Calculated properties

Sr<sub>2</sub>HfTiO<sub>6</sub> (space group P4mm) by PBE => formation enthalpy -3.21 eV atom⁻¹